Simulation summary

When a (101)-oriented surface of TiV4Si3 (I4/mcm, #140) (slab thickness = 4.2 Å) is calculated with r2SCAN, the work function is 4.3 eV.
When GeSb2SeTe3 (R3m, #160) is calculated with rev-vdW-DF2, the energy of formation is -0.2 eV/atom.
When an isolated sheet of Bi3SbAs2Se3Te6 is calculated with r2SCAN, the energy of formation is -0.1 eV/atom.
When a film with its surfaces parallel to the (0001) planes of Ni (nickel) (about 10 Å thick, with copper in place of the outermost nickel) is calculated with r2SCAN, the work function is 5.0 eV.
When a (11-20)-oriented surface of CuPt-type GaAs0.5Sb0.5 (slab thickness = 8.3 Å) is calculated with PBE, the ionization energy is 4.6 eV.
In the lab, ZrO2 (phase not stated) shows an electron affinity of 2.07 eV. When a (010)-oriented surface of m-zirconia (slab thickness = 5.2 Å) is calculated with LDA, the electron affinity is 1.4 eV.
We ran PBEsol on the (11-20) surface of MnTiAsSb (P3m1) (7.5 Å film) and found that its net moment is 1.0 μB/atom.
We ran PET-OMAD-S (machine-learned potential) on W2MoGe2Si4 (Fmm2, #42) and found that its shear modulus (Hill average) is 154.6 GPa, its Young's modulus (Hill average) is 369.1 GPa, its Poisson's ratio (Hill average) is 0.193, its longitudinal speed of sound in a polycrystal is 6.508 km/s, its transverse speed of sound in a polycrystal is 4.012 km/s and its elastic Debye temperature is 548.7 K.
When undoped BeTe (F-43m) is measured, the band gap is 2.8 eV (indirect). We ran PBEsol on Bi substituting for Te in wurtzite BeTe (P63mc) (12.5% Bi) and found that its computed widest gap near the Fermi level is 1.540 eV and its computed gap between filled and empty levels is 0.000 eV.
We ran PBE on ordered Mg0.5Zn0.5Sc2N2F2 (F-43m, #216) and found that its shear modulus (Hill average) is 41.60 GPa, its Young's modulus (Hill average) is 109.2 GPa, its elastic constant C11 is 136.2 GPa, its elastic constant C12 is 77.82 GPa, its elastic constant C44 is 52.72 GPa and its highest zone-centre vibration of the computed cell is 660.9 cm⁻¹.
We ran MACE-MPA-0 (machine-learned potential) on B12GeC2 (Cm, #8) and found that its volume is 8 Å³/atom.
Experimentally, Mg0.4Zn0.6O (alloy, wurtzite, P63mc) has an optical gap of 4.35 eV (film, 298 K, direct-gap plot, excitonic edge, barrier layer, optical transmittance). When neutral Mg_{i} in ordered Mg0.4Zn0.6O (R3m, #160) (30-atom supercell) is calculated with HSE06, the computed widest gap near the Fermi level is 1.412 eV and the computed gap between filled and empty levels is 1.412 eV.
Experiment gives bulk YTaO4 (phase not stated) an optical gap of 5.1 eV (absorbance spectrum). When a (010)-oriented surface of YTaO4 (yttrium tantalate) (P21/c, #14) (slab thickness = 4.9 Å) is calculated with HSE06@PBE, the computed band gap is 6.1 eV.
When a neutral O vacancy (4-fold site) in Sr2GaSbO6 (I4/m) (40-atom cell, from the pure elements) is calculated with r2SCAN+rVV10, the defect formation energy is 4.1 eV.
When Ag substituting for Ti in HfTiC2 (R-3m) (1 in 7) is calculated with PET-OMat-S (machine-learned potential), the substitution energy is 6.5 eV.
When ilmenite-type zinc metagermanate (R-3, #148) is calculated with rigid-ion Morse (force field), the volume is 10 Å³/atom.
When Cl_{S} (next to 3 Nb) in NbMoSSe3 (P3m1, #156) (substitution level 1/6) is calculated with PBE+D3(BJ), the substitution energy is -0.6 eV.
When an isolated sheet of CrSiTeS2 is calculated with rSCAN (remark: not the ground state), the net moment is 0.6 μB/atom.
We ran PBEsol on neutral V_{C} in CrMo3C2N2 (P-6m2, #187) (vs. pure elements, 32 atoms/cell) and found that its defect formation energy is 1.7 eV.
We ran PBE on a (100)-oriented surface of VNbO4 (Imm2, #44) (slab thickness = 4.0 Å) and found that its electron affinity is 4.0 eV.
When Bi_{Sb} in MnCuSb (copper manganese antimonide) (F-43m, #216) (substitution level 1/8) is calculated with PBEsol (remark: not the ground state), the density of states within about 0.4 eV of the Fermi level is 0.531 states/eV per atom, the spin polarisation near the Fermi level is -34.09 %, the net spin moment of the cell is 33.98 μB and the largest spin moment on one atom is 3.808 μB.
We ran PET-OMat-S (machine-learned potential) on neutral V_{Al} in Ga5AlAs6 (R3, #146) (vs. pure elements, 48 atoms/cell) and found that its defect formation energy is 3.1 eV.
When Au_{Ni} (site 3 of 3) in Fe2Co3Ni3 (Pmmm, #47) (substitution level 1/12) is calculated with PBEsol, the lattice constant a is 3.493 Å, the lattice constant b is 3.499 Å, the lattice constant c is 7.076 Å, the mean distance from the doped site to its 12 nearest neighbours is 2.555 Å and the change in volume per atom is 2.106 %.
We ran PBEsol on ordered Mg0.5Zn0.5Se0.25Te0.75 (Pm, #6) and found that its energy of formation is -0.6 eV/atom.